Simulation summary

Compound & Space group & Case & Method & Result \\
\hline
BCaCd₁₅Cu₈In₇S₃₂ & P1, No. 1 & - & r²SCANh & volume 23 Å^3/atom \\
AlO₆Pb₂Ta & Fm-3m, No. 225 & (100) facet & r2SCAN & surface energy 0.9 J/m2 \\
AgAu₃Bi₂ & R-3m, No. 166 & (10-17) facet & r²SCAN+rVV10 & work function Φ 4.4 eV \\
Bi₂Mg₉O₉ & Cmme, No. 67 & - & r2SCAN & heat of formation -2.6 eV atom⁻¹ \\